Calculated properties

[r²SCAN on HSE06 geometries] AlN, substitutional titanium impurity at the aluminum site complexed with a substitutional zinc impurity at the aluminum site, charge -1, spin 1/2, about Cs symmetry, nucleus: Al with 4 N at 1.87 to 1.91 Å, 3.19 Å from the atom with the most spin, mean of 2 alike (remark: the isotropic part lacks core polarization): ²⁷Al isotropic hyperfine coupling constant = 10.8 MHz, ²⁷Al dipolar hyperfine coupling b (A∥ = a_iso + 2b) = 1.02 MHz